Computed values

aqueous conversion of [Ce(C5H7O2)2(H2O)4]⁺ (square antiprismatic, doublet, ligand bound by 4 carbonyl O) to [Ce(C5H7O2)2(H2O)3]⁺ (capped octahedral, doublet, ligand bound by 4 carbonyl O), balanced by liquid water; ligand, in any protonation state: acetylacetonate
functional: r2SCAN-D4/SMD//B3LYP-D4 with no outer waters
remark: not checked against measurements; Ce's f orbital was held fixed, which can move it by several kJ/mol
standard Gibbs energy change (ΔG°, 25 °C): 5.5 kJ/mol

the aqueous conversion of [Zn(CH2N5)(OH)(H2O)3] (trigonal bipyramidal, singlet, ligand bound by 1 ring N) to [Zn(CH2N5)(OH)(H2O)4] (octahedral, singlet, ligand bound by 1 ring N), balanced by liquid water; ligand, in any protonation state: 5-aminotetrazolate
functional: ωB97M-V/SMD//B3LYP-D4 with 12 explicit outer waters and a learned potential's vibrations
remark: not checked against measurements; unsure by about 10 kJ/mol
standard Gibbs energy change (ΔG°, 25 °C): 6.0 kJ/mol

aqueous conversion of [Mn(C6H5O7)(OH)(H2O)4]²⁻ (distorted octahedral, sextet, ligand bound by 1 carboxyl O, protonated at alcohol O) to [Mn(C6H5O7)(OH)(H2O)]²⁻ (trigonal bipyramidal, sextet, ligand bound by 1 alcohol OH and 2 carboxyl O, protonated at coordinated alcohol O), balanced by liquid water; ligand, in any protonation state: citrate
functional: PBE0-D3(BJ)/SMD//B3LYP-D4 with no outer waters
remark: not checked against measurements
standard Gibbs energy change (ΔG°, 25 °C): -39.9 kJ/mol

aqueous conversion of [Bi(CH3N5)2(OH)2(H2O)]⁺ (roughly square pyramidal, singlet, ligand bound by 2 ring N, protonated at ring N ×2) to [Bi(CH3N5)2(OH)2]⁺ (seesaw, singlet, ligand bound by 2 ring N, protonated at ring N ×2), balanced by liquid water; ligand, in any protonation state: 5-aminotetrazolate
functional: PBE0-D3(BJ)/SMD//B3LYP-D4 with no outer waters
remark: not checked against measurements
standard Gibbs energy change (ΔG°, 25 °C): -6.3 kJ/mol

aqueous conversion of [Sn(C3H2O4)(OH)]⁻ (distorted trigonal pyramidal, singlet, ligand bound by 2 carboxyl O) to [Sn(C3H3O4)(OH)2]⁻ (trigonal pyramidal, singlet, ligand bound by 1 carboxyl O, protonated at carboxyl O), balanced by liquid water; ligand, in any protonation state: malonate
functional: LC-ωPBE-D3(BJ)/SMD//B3LYP-D4 with no outer waters
remark: not checked against measurements
standard Gibbs energy change (ΔG°, 25 °C): 33.7 kJ/mol

aqueous conversion of [CeF3(H2O)4] (distorted pentagonal bipyramidal, doublet) to [CeF3(H2O)2] (trigonal bipyramidal, doublet), water gained or lost referenced to the liquid
functional: LC-ωPBE-D3(BJ)/SMD//B3LYP-D4 with no outer waters
remark: not checked against measurements
standard Gibbs energy change (ΔG°, 25 °C): -15.5 kJ/mol

aqueous conversion of [TiO(C2H4NO2)2(OH)2]²⁻ (distorted octahedral, singlet, ligand bound by 2 amine N and 1 carboxyl O) to [TiO(C2H4NO2)2(OH)2]²⁻ (octahedral, singlet, ligand bound by 1 amine N and 2 carboxyl O), ligand, in any protonation state: glycinate
functional: LC-ωPBE-D3(BJ)/SMD//B3LYP-D4 with no outer waters
remark: not checked against measurements
standard Gibbs energy change (ΔG°, 25 °C): -1.5 kJ/mol

aqueous conversion of [Co(C6H8N3O2)(H2O)3]⁺ (octahedral, quartet, ligand bound by 1 amine N, 1 carboxyl O and 1 ring N, protonated at ring N) to [Co(C6H8N3O2)(H2O)4]⁺ (octahedral, quartet, ligand bound by 1 amine N and 1 ring N, protonated at ring N), balanced by liquid water; ligand, in any protonation state: L-histidinate
functional: ωB97M-V/SMD//B3LYP-D4 with 12 explicit outer waters and a learned potential's vibrations
remark: not checked against measurements; unsure by about 10 kJ/mol
standard Gibbs energy change (ΔG°, 25 °C): 2.0 kJ/mol

aqueous conversion of [Ce(H2PO4)3(H2O)6] (tricapped trigonal prismatic, doublet, ligand bound by 3 phosphoryl O, protonated at phosphoryl O ×6) to [Ce(H2PO4)3(H2O)5] (square antiprismatic, doublet, ligand bound by 3 phosphoryl O, protonated at phosphoryl O ×6), balanced by liquid water; ligand, in any protonation state: phosphate
functional: ωB97M-V/SMD//B3LYP-D4 with no outer waters
remark: not checked against measurements
standard Gibbs energy change (ΔG°, 25 °C): 11.9 kJ/mol

the aqueous conversion of [TeO(C2O4)(OH)4]²⁻ (octahedral, singlet, ligand bound by 1 carboxyl O) to [TeO2(C2O4)(OH)2]²⁻ (octahedral, singlet, ligand bound by 2 carboxyl O), balanced by liquid water; ligand, in any protonation state: oxalate
functional: ωB97M-V/SMD//B3LYP-D4 with no outer waters
remark: not checked against measurements
standard Gibbs energy change (ΔG°, 25 °C): 2.4 kJ/mol

aqueous conversion of [Pb(SO4)(OH)(H2O)]⁻ (distorted trigonal pyramidal, singlet, ligand bound by 1 sulfuryl O) to [Pb(SO4)(OH)(H2O)2]⁻ (seesaw, singlet, ligand bound by 1 sulfuryl O), balanced by liquid water; ligand, in any protonation state: sulfate
functional: LC-ωPBE-D3(BJ)/SMD//B3LYP-D4 with no outer waters
remark: not checked against measurements
standard Gibbs energy change (ΔG°, 25 °C): 16.3 kJ/mol

aqueous conversion of [VO2(C2H5NO2)2(H2O)]⁺ (trigonal bipyramidal, singlet, ligand bound by 2 carboxyl O, protonated at amine N ×2) to [VO(C2H5NO2)2(OH)2(H2O)]⁺ (octahedral, singlet, ligand bound by 2 carboxyl O, protonated at amine N ×2), balanced by liquid water; ligand, in any protonation state: glycinate
functional: LC-ωPBE-D3(BJ)/SMD//B3LYP-D4 with no outer waters
remark: not checked against measurements
standard Gibbs energy change (ΔG°, 25 °C): 15.4 kJ/mol

aqueous conversion of [La(H3SiO4)(OH)(H2O)6]⁺ (square antiprismatic, singlet, ligand bound by 1 O, protonated at O ×3) to [La(H3SiO4)(OH)(H2O)5]⁺ (capped trigonal prismatic, singlet, ligand bound by 1 O, protonated at O ×3), balanced by liquid water; ligand, in any protonation state: silicate
functional: ωB97M-V/SMD//B3LYP-D4 with no outer waters
remark: not checked against measurements
standard Gibbs energy change (ΔG°, 25 °C): 4.1 kJ/mol

aqueous conversion of [Ce(C10H12N2O8)(OH)]²⁻ (roughly pentagonal bipyramidal, doublet, ligand bound by 2 amine N and 4 carboxyl O) to [Ce(C10H12N2O8)(OH)(H2O)]²⁻ (dodecahedral, doublet, ligand bound by 2 amine N and 4 carboxyl O), balanced by liquid water; ligand, in any protonation state: ethylenediaminetetraacetate
functional: LC-ωPBE-D3(BJ)/SMD//B3LYP-D4 with no outer waters
remark: not checked against measurements
standard Gibbs energy change (ΔG°, 25 °C): 15.2 kJ/mol

aqueous conversion of [Zr(C6H4NO2)(OH)(H2O)5]²⁺ (dodecahedral, singlet, ligand bound by 1 carboxyl O and 1 ring N) to [Zr(C6H4NO2)(OH)(H2O)4]²⁺ (pentagonal bipyramidal, singlet, ligand bound by 1 carboxyl O and 1 ring N), balanced by liquid water; ligand, in any protonation state: picolinate
functional: r2SCAN-D4/SMD//B3LYP-D4 with no outer waters
remark: not checked against measurements
standard Gibbs energy change (ΔG°, 25 °C): -8.1 kJ/mol

the aqueous conversion of [Ce(C7H3NO4)(H2O)6]⁺ (capped square antiprismatic, doublet, ligand bound by 2 carboxyl O and 1 ring N) to [Ce(C7H3NO4)(H2O)5]⁺ (dodecahedral, doublet, ligand bound by 2 carboxyl O and 1 ring N), balanced by liquid water; ligand, in any protonation state: dipicolinate
functional: PBE0-D3(BJ)/SMD//B3LYP-D4 with no outer waters
remark: not checked against measurements
standard Gibbs energy change (ΔG°, 25 °C): -2.7 kJ/mol